With HSE06, we obtain for Ba2SnGeO6 (space group P4/mmm) (on the lattice of Ba2SnPbO6) (remark: doubtful) a theoretical bandgap energy of 0.3 eV.
With r²SCANh, we obtain for ZnAc2O4 (space group No. 139) (+1% biaxial strain in the (001) plane) a theoretical bandgap energy of 2.3 eV.
With HSE06, we obtain for Li12As2BiP (space group No. 44) a theoretical bandgap energy of 0.9 eV.
Calculations on Ba2Au4InSi3 (space group P-4m2) with HSE06 yield a theoretical bandgap energy of 0.0 eV.
Calculations on NbRhCu2Ni2 (space group Imm2) with HISS yield a theoretical bandgap energy of 0.0 eV.
Calculations on Ag2Cu7 (space group No. 162) with HSE06 yield a theoretical bandgap energy of 0.0 eV.
Calculations on RbNa2Bi (space group Pmmn) with HSE06 yield a theoretical bandgap energy of 0.3 eV.
With LDA, we obtain for HP-clinoenstatite MgSiO3 (+5.4% shear strain between [001] and [010]) a theoretical bandgap energy of 4.7 eV. As measured, unstrained MgSiO3 (enstatite, Pbca) has a band gap of 8.8 eV (300 K, normal-incidence specular reflectance).